Computed values

Task: estimate the harmonic transition-state theory on optB88-vdW//rev-vdW-DF2 result for CH3CH(CH3)OH* dissociation to CH3CH(CH3)O* + H* on C6H6/Mo(110) with 1.7 C6H6 species/nm² (lateral cell area: 1.75 nm²) (remark: the same calculation in rev-vdW-DF2 missed its lab check on clean surfaces' barriers; any barrier to entering the layer is left out; may be too fast, as any rise to the separated fragments isn't counted).
Answer: log10 of the reactive uptake coefficient at 300 °C, excluding site blocking by the layer 0.0

Q: What does harmonic transition-state theory on rev-vdW-DF2 give for the reaction Ru(Me-amd)2(CO)2* → Ru(Me-amd)(CO)2* + Me-amd* on Ru(10-15) precovered with 5.9 CO per nm² (1.69 nm² cell, Me-amd: N,N'-dimethylacetamidinate) (remark: this method missed its lab check on clean surfaces' barriers; any barrier to entering the layer is left out; may be too fast, as any rise to the separated fragments isn't counted)?
A: The log10 of the reactive uptake coefficient at 300 °C, excluding site blocking by the layer is 0.0.